Q: What does r2SCAN give for Ta2NbC3 [No. 187]?
A: The cell volume per atom is 13.1 A^3/atom.

Task: estimate the PBE result for Sc3BSn [Pm-3m].
Answer: lowest optical phonon frequency at Γ (imaginary shown as negative) 123.6 cm-1